crystal & symmetry & measured & method & remark & result \\
\hline
Pt3Ni5 & Cmmm & - & MACE-MPA-0 (machine-learned potential) & - & G_H 85.08 GPa; VRH-averaged elastic modulus E 225.7 GPa; Poisson's ratio (Voigt–Reuss–Hill average) 0.326; longitudinal sound speed in the polycrystalline material 4.823 km s⁻¹; polycrystalline shear wave velocity 2.449 km s⁻¹; Debye temperature from elastic wave velocities 348.8 K \\
FrSnAs & P63mc & - & PET-MAD-S 1.6+D3(BJ) (machine-learned potential) & - & G_H 15.26 GPa; VRH-averaged elastic modulus E 38.89 GPa; c11 51.80 GPa; c12 22.69 GPa; c13 15.43 GPa; c33 48.35 GPa \\
Al5Ir2NiCo2 & Cm & - & MACE-MPA-0 (machine-learned potential) & - & G_H 91.43 GPa; VRH-averaged elastic modulus E 238.5 GPa; highest Γ-point phonon frequency of the simulation cell 346.2 cm^-1; energy of mixing ΔE_mix (reference states: Co2Ni3Al5 and Co2Ir3Al5, both in space group C2/m) 4.647 meV/atom; Poisson's ratio (Voigt–Reuss–Hill average) 0.304; longitudinal sound speed in the polycrystalline material 5.973 km s⁻¹ \\
Co2Sc2Si & C2/c & - & MACE-MPA-0 (machine-learned potential) & - & G_H 46.55 GPa; VRH-averaged elastic modulus E 123.0 GPa; Poisson's ratio (Voigt–Reuss–Hill average) 0.321; longitudinal sound speed in the polycrystalline material 5.835 km s⁻¹; polycrystalline shear wave velocity 2.996 km s⁻¹; Debye temperature from elastic wave velocities 404.1 K \\
Cs3Rb2I5 & C2/m & - & PET-MAD-S 1.6 (machine-learned potential) & - & G_H 5.38 GPa; VRH-averaged elastic modulus E 13.44 GPa; Poisson's ratio (Voigt–Reuss–Hill average) 0.250; longitudinal sound speed in the polycrystalline material 2.112 km s⁻¹; polycrystalline shear wave velocity 1.219 km s⁻¹; Debye temperature from elastic wave velocities 105.8 K \\
K2RbFrBr3Cl & Pm & - & PET-MAD-S 1.6 (machine-learned potential) & - & G_H 7.42 GPa; VRH-averaged elastic modulus E 18.76 GPa; highest Γ-point phonon frequency of the simulation cell 128.0 cm^-1; energy of mixing ΔE_mix (reference states: FrRbK2Cl4 and FrRbK2Br4, both in space group P2/m) 0.711 meV/atom; Poisson's ratio (Voigt–Reuss–Hill average) 0.264; longitudinal sound speed in the polycrystalline material 2.603 km s⁻¹ \\
Ni4Pd5 & Immm & - & MACE-MPA-0 (machine-learned potential) & - & G_H 66.68 GPa; VRH-averaged elastic modulus E 177.0 GPa; Poisson's ratio (Voigt–Reuss–Hill average) 0.327 \\
Zn3MgC4N8 & R-3m & - & PET-OMat-S (machine-learned potential) & - & G_H 30.29 GPa; VRH-averaged elastic modulus E 82.32 GPa; c11 126.1 GPa; c12 48.78 GPa; c13 66.97 GPa; c33 356.9 GPa \\
RuFe5Ti3Si3 & Imm2 & - & BEEF-vdW & - & G_H 142.4 GPa; VRH-averaged elastic modulus E 353.9 GPa; Poisson's ratio (Voigt–Reuss–Hill average) 0.242; longitudinal sound speed in the polycrystalline material 7.697 km s⁻¹; polycrystalline shear wave velocity 4.488 km s⁻¹; Debye temperature from elastic wave velocities 649.1 K \\
Rh2WMg & P4/mmm & - & PET-OMat-S (machine-learned potential) & - & G_H 89.34 GPa; VRH-averaged elastic modulus E 227.2 GPa; c11 312.6 GPa; c12 91.80 GPa; c13 119.4 GPa; c33 216.9 GPa \\
Sc10BC & C2/m & - & PET-MAD-S 1.6 (machine-learned potential) & - & G_H 27.55 GPa; VRH-averaged elastic modulus E 70.95 GPa; highest Γ-point phonon frequency of the simulation cell 511.6 cm^-1; Poisson's ratio (Voigt–Reuss–Hill average) 0.288; longitudinal sound speed in the polycrystalline material 5.584 km s⁻¹; polycrystalline shear wave velocity 3.049 km s⁻¹ \\
Bi2Ga2Pt4Zr3Hf & C2 & - & PET-OMAD-S (machine-learned potential) & - & G_H 59.46 GPa; VRH-averaged elastic modulus E 155.7 GPa; highest Γ-point phonon frequency of the simulation cell 226.9 cm^-1; energy of mixing ΔE_mix (reference states: Zr2Pt2GaBi and Hf2Pt2GaBi, both in space group I-42d) -0.318 meV/atom; Poisson's ratio (Voigt–Reuss–Hill average) 0.309; longitudinal sound speed in the polycrystalline material 4.258 km s⁻¹ \\
Co2Y7Te2 & Imm2 & - & MACE-MPA-0 (machine-learned potential) & - & G_H 28.02 GPa; VRH-averaged elastic modulus E 72.80 GPa; Poisson's ratio (Voigt–Reuss–Hill average) 0.299; longitudinal sound speed in the polycrystalline material 4.140 km s⁻¹; polycrystalline shear wave velocity 2.217 km s⁻¹; Debye temperature from elastic wave velocities 247.7 K \\
GaV3C & Cmcm & - & MACE-MPA-0 (machine-learned potential) & - & G_H 83.48 GPa; VRH-averaged elastic modulus E 216.1 GPa; Poisson's ratio (Voigt–Reuss–Hill average) 0.294; longitudinal sound speed in the polycrystalline material 6.617 km s⁻¹; polycrystalline shear wave velocity 3.572 km s⁻¹; Debye temperature from elastic wave velocities 519.8 K \\
Sc3GeS2 & Immm & - & PET-OMat-S (machine-learned potential) & - & G_H 54.97 GPa; VRH-averaged elastic modulus E 137.0 GPa; Poisson's ratio (Voigt–Reuss–Hill average) 0.246; longitudinal sound speed in the polycrystalline material 6.406 km s⁻¹; polycrystalline shear wave velocity 3.720 km s⁻¹; Debye temperature from elastic wave velocities 461.2 K \\
PbSn4Se5S & C2/m & - & PET-MAD-S 1.6 (machine-learned potential) & - & G_H 20.17 GPa; VRH-averaged elastic modulus E 52.19 GPa; highest Γ-point phonon frequency of the simulation cell 150.6 cm^-1; energy of mixing ΔE_mix (reference states: Sn5Se5S and Pb5Se5S, both in space group C2/m) -13.65 meV/atom; Poisson's ratio (Voigt–Reuss–Hill average) 0.294; longitudinal sound speed in the polycrystalline material 3.384 km s⁻¹ \\
ST12 Ge & - & Ge (Fd-3m): shear modulus 56.4 GPa (isotropic-solid value), Young's modulus 130 GPa & GFN1-xTB (tight binding) & - & G_H 38.23 GPa; VRH-averaged elastic modulus E 94.30 GPa; c11 137.2 GPa; c12 32.43 GPa; c13 32.17 GPa; c33 79.44 GPa \\
GaNiPt & C2/m & - & MACE-MPA-0 (machine-learned potential) & - & G_H 53.93 GPa; VRH-averaged elastic modulus E 147.0 GPa; Poisson's ratio (Voigt–Reuss–Hill average) 0.363; longitudinal sound speed in the polycrystalline material 4.364 km s⁻¹; polycrystalline shear wave velocity 2.025 km s⁻¹; Debye temperature from elastic wave velocities 284.4 K \\
Al4Mn4W3CrMo4 & P-43m & - & SevenNet-0 (machine-learned potential) & not the ground state & G_H 44.63 GPa; VRH-averaged elastic modulus E 123.9 GPa; highest Γ-point phonon frequency of the simulation cell 317.3 cm^-1; energy of mixing ΔE_mix (reference states: MoCrMnAl and MoWMnAl, both in space group F-43m) -5.771 meV/atom; Poisson's ratio (Voigt–Reuss–Hill average) 0.388; longitudinal sound speed in the polycrystalline material 5.050 km s⁻¹ \\
Pt5Rh4 & I4/mmm & - & PET-OMAD-S (machine-learned potential) & - & G_H 117.0 GPa; VRH-averaged elastic modulus E 306.8 GPa; c11 442.2 GPa; c12 162.5 GPa; c13 208.9 GPa; c33 391.8 GPa \\
YScTa2Ir4P4 & Pm & - & PET-OMAD-S (machine-learned potential) & - & G_H 50.56 GPa; VRH-averaged elastic modulus E 137.4 GPa; highest Γ-point phonon frequency of the simulation cell 322.0 cm^-1; Poisson's ratio (Voigt–Reuss–Hill average) 0.359; longitudinal sound speed in the polycrystalline material 4.602 km s⁻¹; polycrystalline shear wave velocity 2.159 km s⁻¹ \\
Y2PtTe & R3m & - & PET-OMAD-S (machine-learned potential) & - & G_H 31.49 GPa; VRH-averaged elastic modulus E 82.13 GPa; c11 97.89 GPa; c12 45.78 GPa; c13 55.96 GPa; c33 125.5 GPa \\
PdCuTa10 & P-1 & - & EAM (force field) & - & G_H 58.58 GPa; VRH-averaged elastic modulus E 157.2 GPa; highest Γ-point phonon frequency of the simulation cell 176.7 cm^-1; energy of mixing ΔE_mix (reference states: Ta5Cu and Ta5Pd, both in space group C2/m) 4.551 meV/atom; Poisson's ratio (Voigt–Reuss–Hill average) 0.342; longitudinal sound speed in the polycrystalline material 3.948 km s⁻¹ \\
Ga3BP4 & Pmm2 & - & GFN1-xTB (tight binding) & - & G_H 42.91 GPa; VRH-averaged elastic modulus E 109.3 GPa; Poisson's ratio (Voigt–Reuss–Hill average) 0.274; calculated Vickers hardness (empirical relation) 6.479 GPa; longitudinal sound speed in the polycrystalline material 6.172 km s⁻¹; polycrystalline shear wave velocity 3.444 km s⁻¹ \\
Au2Ba4O & I4/mmm & - & MACE-MPA-0 (machine-learned potential) & - & G_H 13.65 GPa; VRH-averaged elastic modulus E 35.52 GPa; c11 53.14 GPa; c12 17.23 GPa; c13 19.58 GPa; c33 48.59 GPa \\
IrMo3Ta4 & Pmmm & - & PET-OMAD-S (machine-learned potential) & - & G_H 86.75 GPa; VRH-averaged elastic modulus E 231.6 GPa; Poisson's ratio (Voigt–Reuss–Hill average) 0.335; longitudinal sound speed in the polycrystalline material 4.758 km s⁻¹; polycrystalline shear wave velocity 2.370 km s⁻¹; Debye temperature from elastic wave velocities 313.0 K \\
PtCo2Fe & P4mm & - & PET-OMat-S (machine-learned potential) & - & G_H 73.81 GPa; VRH-averaged elastic modulus E 195.0 GPa; c11 307.0 GPa; c12 70.43 GPa; c13 161.7 GPa; c33 235.1 GPa \\
Hg4SSe3 & Amm2 & - & Stillinger-Weber (force field) & - & G_H 19.99 GPa; VRH-averaged elastic modulus E 53.52 GPa; Poisson's ratio (Voigt–Reuss–Hill average) 0.339; longitudinal sound speed in the polycrystalline material 3.175 km s⁻¹; polycrystalline shear wave velocity 1.568 km s⁻¹; Debye temperature from elastic wave velocities 173.9 K \\
GaIn7Se5S3 & P3m1 & - & PET-OMAD-S+D3(BJ) (machine-learned potential) & - & G_H 17.26 GPa; VRH-averaged elastic modulus E 44.81 GPa; c11 74.49 GPa; c12 29.17 GPa; c13 18.92 GPa; c33 56.09 GPa \\
W2Ta & P21/m & - & PET-OMAD-S (machine-learned potential) & - & G_H 93.68 GPa; VRH-averaged elastic modulus E 250.1 GPa; Poisson's ratio (Voigt–Reuss–Hill average) 0.335; longitudinal sound speed in the polycrystalline material 4.496 km s⁻¹; polycrystalline shear wave velocity 2.241 km s⁻¹; Debye temperature from elastic wave velocities 295.4 K \\
Ba2PdSn6 & P-3m1 & - & PET-OMAD-S (machine-learned potential) & - & G_H 22.81 GPa; VRH-averaged elastic modulus E 57.80 GPa; c11 62.33 GPa; c12 23.45 GPa; c13 28.90 GPa; c33 93.88 GPa \\
GaAl3SbAs3 & R3m & - & PET-MAD-S 1.6 (machine-learned potential) & - & G_H 36.47 GPa; VRH-averaged elastic modulus E 91.42 GPa; highest Γ-point phonon frequency of the simulation cell 366.5 cm^-1; energy of mixing ΔE_mix (reference states: Al3GaSb4 and Al3GaAs4, both in space group P-43m) 28.66 meV/atom; Poisson's ratio (Voigt–Reuss–Hill average) 0.253; calculated Vickers hardness (empirical relation) 5.507 GPa \\